DFT results

amorphous HfO2 surface with an OH density of 6.7 nm⁻², reaction O-H* + HfCl4 → O-HfCl3* + HCl at a full inhibitor layer of benzoic acid (bound by PhCOOH + OH* → C7H5O2* + H2O; 5.0 per nm²), 1.19 nm² cell, gas at 10 Pa by transition-state theory on rev-vdW-DF2//r2SCAN+rVV10 (remark: not checked against measurements; from a constrained structure, not a true saddle; one patch of a glass that a learned potential made; with estimated vibrations) → common logarithm of the forward reaction rate coefficient (per second, from the adsorbed state) at 250 °C -28.6